{"formula": "PdCu₅", "sg": "Cmmm, orthorhombic", "case": "(1 0 0) facet, 5.5 Å film", "xc": "EV93", "work function [eV]": 4.1}
{"formula": "PtV₂Se₆", "sg": "C2/m, monoclinic", "xc": "rVV10", "density of states within about 0.4 eV of the Fermi level [states/eV per atom]": 0.545, "spin polarisation near the Fermi level [%]": 33.98, "largest spin moment on one atom [μB]": 1.144}